With DFT-HSE06, we obtain for a substitutional cadmium impurity at the indium site in c-indium(III) oxide (charge +1, spin 1, on the In site with 6 O at a mean 2.19 Å, about C2 symmetry, nucleus: Cd with 6 O at 2.15 to 2.36 Å, part of the defect, 2.34 Å from the atom with the most spin) (remark: a lower, rearranged state exists; the isotropic part lacks core polarization) an isotropic part of the hyperfine interaction with cadmium-111 of 394 MHz and a ¹¹¹Cd dipolar hyperfine constant A_dip (A∥ = A_iso + 2A_dip) of 8.41 MHz.
Calculations on a defect pair of a substitutional fluorine impurity at the nitrogen site and a substitutional cadmium impurity at the gallium site in gallium(III) nitride (charge 0, spin 1/2, about C1 symmetry, nucleus: Cd with 3 N at 2.15 to 2.18 Å and 1 F at 2.36 Å, part of the defect, 3.13 Å from the atom with the most spin) with DD-PBE0 on HSE06 geometries (remark: this charge is never the stable one; the isotropic part lacks core polarization) yield an isotropic part of the hyperfine interaction with cadmium-111 of -599 MHz and a ¹¹¹Cd dipolar hyperfine constant A_dip (A∥ = A_iso + 2A_dip) of -35.2 MHz.
Calculations on a substitutional cadmium impurity at the silicon site in quartz (silicon dioxide) (No. 154) (charge +1, spin 3/2, about C1 symmetry, nucleus: Cd with 5 O at 2.02 to 2.49 Å, part of the defect, 3.08 Å from the atom with the most spin) with PBEsol on HSE06 geometries (remark: a lower, rearranged state exists; the isotropic part lacks core polarization) yield an isotropic part of the hyperfine interaction with cadmium-111 of 64.1 MHz and a ¹¹¹Cd dipolar hyperfine constant A_dip (A∥ = A_iso + 2A_dip) of 2.71 MHz.